{"formula": "Al6 Co1 Ir2 Ti3", "sg": "Cmmm", "case": "at p = 20 GPa", "xc": "r²SCAN", "lowest ω_opt(Γ) (< 0 if imaginary) [cm^-1]": 127.5}
{"formula": "RbMg4Sb3", "sg": "P4/mmm", "case": "at 8 GPa", "xc": "HSE", "theoretical minimum vertical band gap [eV]": 0.881}
{"formula": "Ba3 O4 Sr1", "sg": "Cmmm", "xc": "MACE-MPA-0 (machine-learned potential)", "volume per atom [Å^3/atom]": 20.8}
{"formula": "C1 Si3", "sg": "P-4m2", "case": "(001) plane strained biaxially by +0.8%", "xc": "GGA-PBEsol", "out-of-plane strain normal to (001) [%]": -0.611}
{"formula": "Ag1 As2 Co1 Pd2", "sg": "P-4m2", "case": "using the RhCoPd2As2 cell parameters", "xc": "GGA-PBEsol", "magnetic moment [μB per atom]": 0.13}
{"formula": "Co2ZnSn", "sg": "Fm-3m", "xc": "PET-OMat-S (machine-learned potential)", "formation energy per atom [eV/atom]": -0.02}
{"formula": "Mg6 O8 Ti1", "sg": "Fm-3m", "xc": "SevenNet-0 (machine-learned potential)", "remark": "without LO-TO splitting", "highest phonon wavenumber at q = 0 (without LO–TO splitting) [cm^-1]": 612}
{"formula": "N2 Ta1 Ti1", "sg": "P-3m1", "xc": "LDA", "theoretical band gap [eV]": 0.00}